DFT results

Compound	System	Method	Remark	Transition-state energy relative to that on the clean surface, both referenced to the gas phase [eV]
the reaction Ru(tmm)(CO)3* → Ru(CO)3* + tmm* on Ru(0001) precovered with 1.9 tmm per nm²	1.59 nm² cell, tmm: trimethylenemethane	rev-vdW-DF2	this method missed its lab check on clean surfaces' barriers; DFT didn't follow the whole path; the clean surface's value is doubtful; it binds differently on the clean surface	0.97